Calculated properties

GdFe$_{3}$Al$_{9}$ intermetallic in C2/m, #12 / r²SCAN / net magnetic moment 0.17 μB per atom
Cu$_{16}$Cd$_{8}$TiSn$_{7}$Te$_{32}$ in I$\bar{4}$2m, #121 / r²SCAN / net magnetic moment 0.00 μB per atom
Sb$_{2}$O$_{2}$Te in I4/mmm, #139 / r2SCAN+rVV10 / net magnetic moment 0.00 μB per atom
yttrium aluminum oxide YAlO$_{3}$ in P6$_{3}$cm, #185 / HSE / net magnetic moment 0.00 μB per atom
Sr$_{5}$In$_{2}$Al$_{3}$Sn intermetallic in P$\bar{6}$m2, #187 / r²SCAN / net magnetic moment 0.00 μB per atom
Co$_{3}$CuGa$_{4}$ intermetallic in Pmmm, #47 / r²SCAN / net magnetic moment 0.33 μB per atom
CaZrBi intermetallic in P4/nmm, #129 / r2SCAN+rVV10 / net magnetic moment 0.00 μB per atom
ruthenium silicide Ru$_{2}$Si in Pnma, #62 / r²SCAN / net magnetic moment 0.00 μB per atom
yttrium germanide Y$_{5}$Ge$_{4}$ in Pnma, #62 / GGA-PBEsol / net magnetic moment 0.00 μB per atom
Zr4Co3Ni in Im-3m / r²SCAN / net magnetic moment 0.37 μB per atom
titanium tin oxide TiSnO$_{4}$ in P$\bar{4}$2$_{1}$m, #113 / r2SCAN+rVV10 / net magnetic moment 0.00 μB per atom
Sr5PbNb36O96 in C2 / r²SCAN / net magnetic moment 0.00 μB per atom
strontium copper cadmium phosphide Sr$_{17}$Cu$_{18}$CdP$_{18}$ in P$\bar{3}$m1, #164 / HSE / net magnetic moment 0.00 μB per atom
rubidium cobalt fluoride Rb$_{3}$CoF$_{6}$ in Fm$\bar{3}$m, #225 / r2SCAN+rVV10 / net magnetic moment 0.00 μB per atom
cesium tungsten fluoride CsWF$_{7}$ in Pa$\bar{3}$, #205 / r2SCAN+U / net magnetic moment 0.00 μB per atom
Pd$_{4}$Au$_{5}$ intermetallic in I4/mmm, #139 / r²SCAN / net magnetic moment 0.00 μB per atom
NbMnPd$_{6}$ intermetallic in P4/mmm, #123 / r²SCAN (remark: the magnetic order is undecided) / net magnetic moment 0.58 μB per atom
Ba8Ti3Nb4O24 in P3m1 / r2SCAN+rVV10 / net magnetic moment 0.00 μB per atom
niobium carbide Nb$_{5}$C$_{4}$ in C2/m, #12 / r²SCAN / net magnetic moment 0.00 μB per atom
LuTiO$_{3}$Br in C2/m, #12 / r²SCAN / net magnetic moment 0.00 μB per atom
xifengite (Fe$_{5}$Si$_{3}$) / r2SCAN+rVV10 / net magnetic moment 0.00 μB per atom [measured: saturation moment per atom = 0.606 μB (D8_8 (Mn5Si3 type), 0 K)]
yttrium copper telluride Y$_{4}$CuTe$_{3}$ in R$\bar{3}$m, #166 / r2SCAN+rVV10 / net magnetic moment 0.00 μB per atom
BiSbO4 in P21/c / r²SCAN / net magnetic moment 0.00 μB per atom
zirconium telluride ZrTe$_{3}$ in P2$_{1}$/m, #11 / optB86b-vdW / net magnetic moment 0.00 μB per atom